rhombohedral Cs4OsO6 (No. 167)
functional: r²SCAN
energy offset between the first and second valence bands: 0.00 eV

triclinic C10H11Cl2N3Pd (No. 2)
functional: r²SCAN+rVV10
average Bader volume per Pd atom: 19.2 Å^3
average Bader volume per C atom: 9.8 Å^3
average Bader volume per N atom: 11.3 Å^3
average Bader volume per H atom: 5.8 Å^3
average Bader volume per Cl atom: 30.6 Å^3

Y3PtAl3Sn2 (P-62m)
functional: r²SCAN
interband contribution to ε_2 at 0.5 eV: 24
interband contribution to ε_2 at 0.75 eV: 11
interband contribution to ε_2 at 1 eV: 11
interband contribution to ε_2 at 1.25 eV: 16
interband contribution to ε_2 at 1.5 eV: 19
interband contribution to ε_2 at 2 eV: 22

orthorhombic ordered Cs0.5Rb0.5Au (No. 38)
functional: r²SCAN shifted to the HSE06 gap + spin-orbit coupling
theoretical absorption threshold measured from the band-gap energy: 0.19 eV
photon energy at which the direct absorption coefficient reaches 10 μm⁻¹: 1.23 eV
α_direct at λ = 589 nm: 28 per μm
limiting efficiency of a 0.5-micrometre-thick solar cell based on the direct absorption spectrum: 2.6 %

orthorhombic Hf6NbZn5 (No. 71)
functional: r²SCAN
average Hf Bader charge: 1.05 e
average Nb Bader charge: -0.84 e
average Zn Bader charge: -1.10 e

hexagonal ScAu2Ga (No. 194)
functional: r²SCAN
ρλ along the worst axis: 18.5 ×10⁻¹⁶ Ω m²

rhombohedral Y3Ag3ZrSe8 (No. 166)
functional: r²SCAN+rVV10
m* of holes parallel to the (001) plane: 0.68 m0
hole mass parallel to the c-axis: 0.46 m0

triclinic C22H22Cl2CuN2O8S2 (No. 2)
functional: r²SCAN+rVV10 shifted to the HSE06 gap
n(589 nm) at 51° from c: 1.59
refractive index at 589 nm for light polarized at 23° to b: 1.87
index of refraction at 41° to the a-axis for a wavelength of 589 nm: 1.98

orthorhombic Au6ZnIn (No. 69)
functional: r²SCAN
real dielectric function ε_1(633 nm): -16
imaginary part of the relative permittivity at 633 nm: 7.3

orthorhombic TaAlB4 (No. 71)
functional: r²SCAN
incompressibility: 251 GPa

tetragonal Rh3AgZn4 (No. 123)
functional: r²SCAN
Rh 4d partial density of states at the Fermi level per eV per Rh atom: 0.63
Ag 4d partial density of states at the Fermi level per eV per Ag atom: 0.030
Zn 3d partial density of states at the Fermi level per eV per Zn atom: 0.014

triclinic Th9PaO20 (No. 2)
functional: r²SCAN
net spin moment: 0.0 μ_B/atom